Computed values

O vacancy near the interface of a HfO2 and SiO2 bilayer on Si(001), HfO2 outermost, in a-HfO2, 3.5 Å from interface 2, the first SiO2–HfO2 interface, 3-fold Hf-coordinated site | hybrid DFT (HSE06) (remark: one site in one model; one charge is only metastable; the glass itself may hold the carrier; the defect moves or rebonds away from this site; a lower structure may be missing; this method missed its lab check) | transition level above valence band of Si (+2/0) 1.69 eV | transition level below conduction band of Si (+2/0) -0.56 eV | transition level above valence band of amorphous SiO2 (+2/0) 5.19 eV | transition level below conduction band of amorphous SiO2 (+2/0) 2.28 eV | transition level above valence band of amorphous HfO2 (+2/0) 4.88 eV | transition level below conduction band of amorphous HfO2 (+2/0) 0.67 eV
V_Si near the SiO2/Si(110) interface, d = 4.7 Å into Si from interface 1, 4 bonded Si neighbours | HISS (remark: one site in one model; the same calculation in HSE06 missed its lab check) | transition level above valence band of Si (0/-1) 0.94 eV | transition level above valence band of Si (-1/-2) 1.40 eV
interstitial hydrogen near the interface between Si4O5N2 and Si(001), 0.1 Å from interface 1 into the Si, q = +1: bonded to 1 N, q = -1: bonded to 1 Si | HISS (remark: one site in one model; one charge is only metastable; the same calculation in HSE06 missed its lab check) | transition level above valence band of Si (+1/0) 1.53 eV
N vacancy with added 2 H near the interface of Si3N4 on Si(001), 0.1 angstroms inside the silicon from interface 1 | hybrid DFT (HSE06) (remark: one site in one model; one charge is only metastable; this method missed its lab check) | transition level above valence band of Si (0/-1) 1.22 eV
oxygen vacancy (V_O) in the vicinity of the Al2O3/Si(001) interface, interface 1: Al2O3/top Si(001) face, depth into amorphous Al2O3: 1.4 Å, site coordination: 2 Al + 1 Si | DFT (r2SCAN) (remark: one site in one model; a nearby site is lower; a lower state of another sort isn't counted; the same calculation in HSE06 missed its lab check) | transition level above valence band of Si (+1/0) 0.43 eV